Simulation summary

(100)-oriented HoRu₂Si₂ surface in I4/mmm, 4.1 Å film by PBEsol (remark: doubtful) => density of states within about 0.2 eV of the Fermi level 1.596 states/eV per atom, spin polarisation near the Fermi level -42.58 %
(0001)-oriented IrAl₃ surface in P6₃/mmc, 7.7 Å film by HSE06 => density of states within about 0.2 eV of the Fermi level 0.543 states/eV per atom
CuPtF₆ in R3̄ by r²SCAN => density of states within about 0.2 eV of the Fermi level 0.647 states/eV per atom, spin polarisation near the Fermi level -100 %, largest spin moment on one atom 0.793 μB
AgAl in Pmmn, (001) surface, 18.9 Å film by TM (remark: doubtful) => density of states within about 0.2 eV of the Fermi level 0.365 states/eV per atom
SrYAu₂Zn₂ in P3̄m1 by PBEsol => density of states within about 0.2 eV of the Fermi level 0.668 states/eV per atom
(101)-oriented Sc₄ZrNi₅ surface in P4/mmm, 12.2 Å film by WC => density of states within about 0.2 eV of the Fermi level 0.797 states/eV per atom
Ag₂TcBr₆ in R3̄ by HSE03 => density of states within about 0.2 eV of the Fermi level 0.808 states/eV per atom
(101̄0)-oriented MnNi₃Zn₂ surface in P3̄m1, 7.0 Å film by HSE06 => density of states within about 0.2 eV of the Fermi level 0.254 states/eV per atom, spin polarisation near the Fermi level 6.02 %, largest spin moment on one atom 4.224 μB
CoGe in Pnma, (100) surface, 5.4 Å film by PBEsol+SOC => density of states within about 0.2 eV of the Fermi level 1.106 states/eV per atom, largest spin moment on one atom 1.215 μB, largest orbital moment on one atom, in size 0.116 μB
Pd3Au3Ag in P63/m, (0001) surface, 11.7 Å film by PBEsol => density of states within about 0.2 eV of the Fermi level 0.768 states/eV per atom
(010)-oriented Mg₂PtAg₃O₆ surface in C2/m, 13.8 Å film by LDA => density of states within about 0.2 eV of the Fermi level 0.594 states/eV per atom
CuAl2-type Ta₂Ni by HSE06 => density of states within about 0.2 eV of the Fermi level 0.710 states/eV per atom